Simulation summary

According to LDA, Mg substituting for Bi in tetradymite-type Bi2Te2Se [R-3m] (1 in 14) has a calculated largest eigenvalue gap in the neighborhood of the Fermi level of 0.482 eV and a calculated energy gap between occupied and unoccupied states of 0.000 eV. In experiments on undoped Bi2Te2Se (R-3m), the band gap is 0.29 eV (maximum of Bi2Te3-Bi2Se3 alloy series, near this composition).

At the HSE06 level, the point defect Fe(Co) (next to 8 Ga) in tetragonal Ga₂ZnCo₃ [P4/mmm] (sublattice concentration 1/12) shows a DOS within ~0.4 eV of EF of 0.254 states/eV per atom.

According to r2SCAN, the point defect Se(Br) in tetragonal HgAg₂Br₄ [I4̄2m] (sublattice concentration 1/20) has a calculated largest eigenvalue gap in the neighborhood of the Fermi level of 1.015 eV and a calculated energy gap between occupied and unoccupied states of 0.392 eV.

At the HSE06 level, orthorhombic ZrSnS₃(010) surface [Pnma] (film thickness 7.4 Å) shows a valence band maximum below the vacuum level of 6.5 eV.

According to N12, orthorhombic TaCa₃N₃(001) surface [Cmcm] (film thickness 7.6 Å) has an EA of 2.6 eV.

At the r2SCAN+SOC level, Pt substituting for Au (site 2 of 2) in Au3O4 [P21/c] (1 in 12) shows a DOS within ~0.4 eV of EF of 0.339 states/eV per atom.

At the MS-B86bl level, trigonal CoRu₂(0001) surface [P3̄m1] (film thickness 12.6 Å) (remark: doubtful: it includes the strain energy of another functional's geometry) shows a surface energy per unit area of 2.7 J m⁻².

According to HSE06, vanadium at the indium position in TiAl3-type InPd₃ (sublattice concentration 1/8) (remark: doubtful) has a net magnetic moment of the simulation cell (spin only) of 2.582 μB.